Calculated properties

SiH₂Cl₂ on unpassivated, bare Nb(110), molecularly adsorbed at 0.81 per nm² | rev-vdW-DF2 (remark: the same calculation in r2SCAN+rVV10 missed its lab check; at best metastable, as a reacted form is lower in r2SCAN+rVV10) | adsorption energy (negative if bound) -2.06 eV
2-atom Zn cluster on clean Ge(100), p(2×2) asymmetric-dimer reconstruction, most stable structure located, not reacted with the substrate | HSE06+D3(BJ)//r2SCAN+rVV10 (remark: the same calculation in r2SCAN+rVV10 missed its lab check; may include a change of the surface itself) | binding energy per atom against isolated adatoms (positive if bound) 0.13 eV | energy to detach one atom as an isolated adatom 0.25 eV | binding energy per atom against free atoms (positive if bound) 1.22 eV
ordered In₀.₅Al₀.₅P in No. 115, vanadium incorporated on the In sublattice | r2SCAN meta-GGA | distance from the V atom to its nearest neighbour, P (charge +1) 2.36 Å | displacement of the V atom from the lattice site (charge +1) 0.02 Å | distance from the V atom to its nearest neighbour, P (charge 0) 2.40 Å | displacement of the V atom from the lattice site (charge 0) 0.02 Å | distance from the V atom to its nearest neighbour, P (charge -1) 2.43 Å | displacement of the V atom from the lattice site (charge -1) 0.04 Å
the first intermediate in the aqueous cleavage of the Si-Si bond of SiF3-SiH2F (a cluster model of silicon) by OH⁻, 3 further explicit waters, etchant at 1 mol/L, associative path; at this point: adduct | B3LYP-D4/C-PCM | Si-Si distance (bond to the leaving group) 2.339 Å | Si-O distance (new bond) 1.667 Å | angle between the new bond and the bond to the leaving group 123 degrees
cadmium telluride, Os_Cd, overall spin moment 1 μB when the defect charge is +1, 2 μB when it is 0 | HSE06 hybrid DFT (remark: the spin is unsure; such barriers missed their lab check, and real ones can be far lower) | Marcus capture barrier (electron capture at charge +1) 0.13 eV | Marcus capture barrier (hole capture at charge 0) 0.38 eV
dissociation of adsorbed N₂H₄ into 2 adsorbed NH₂ on Rh(111) at a Cp precoverage of 1.3 nm⁻², simulation cell of 1.57 nm² in the surface plane | harmonic transition-state theory on r2SCAN+rVV10//rev-vdW-DF2 (remark: the same calculation in rev-vdW-DF2 missed its lab check on clean surfaces' barriers; the slab's lower magnetic state isn't used) | log10 of the forward rate constant in s⁻¹ (200 °C) 9.4 | log10 of the forward rate constant in s⁻¹ (300 °C) 10.1 | log10 of the forward rate constant in s⁻¹ (400 °C) 10.6 | log10 of the backward rate constant in s⁻¹ (300 °C, per site at unit coverages) -3.9
diffusion of the pair of substitutional Cl and a vacancy on Ru sites along the Σ7 (321)[-111] symmetric tilt grain boundary in CsCl-type RuAl | r2SCAN meta-GGA (remark: not checked against measurements) | segregation energy from the same defect in bulk RuAl (negative if bound) -2.34 eV
[Fe(C₂H₇NO)₂(H₂O)₂]²⁺ in aqueous solution, octahedral, quintet, ligand bound by 2 alcohol OH and 2 amine N, protonated at coordinated alcohol O ×2; ligand, in any protonation state: ethanolamine | ωB97M-V/SMD//B3LYP-D4 with no outer waters | lowest Wiberg bond order from Fe to the ligand's amine N 0.21 | highest Wiberg bond order from Fe to the ligand's amine N 0.22 | lowest Wiberg bond order from Fe to the ligand's alcohol OH 0.12 | highest Wiberg bond order from Fe to the ligand's alcohol OH 0.14 | lowest Wiberg bond order from Fe to water 0.15 | highest Wiberg bond order from Fe to water 0.16